Computed values

According to HSE06 on r2SCAN geometries, a Ga atom (bonded to 4 O at 1.79 to 1.90 Å) in InGaZnO₄ with an amorphous structure (pristine, quenched model 8) (remark: such values missed their lab check; a learned potential made the glass) has a quadrupole coupling C_Q of ⁷¹Ga of 19.8 MHz.